Simulation summary

Zr₂CN (No. 166), under biaxial strain of +0.5% in the (0001) plane
functional: PBE
a: 3.308 Å
length of lattice vector c: 16.09 Å
density: 6.809 g/cc
mean nearest-neighbour (NN) spacing: 2.330 Å
d_min(Zr–first shell): 2.326 Å
maximum first-shell bond length around zirconium: 2.342 Å

ScP (No. 194), at the lattice parameters of TiP
functional: PBEsol
mean nearest-neighbour (NN) spacing: 2.452 Å
average nearest-neighbor distance at the 6-coordinate Sc site: 2.467 Å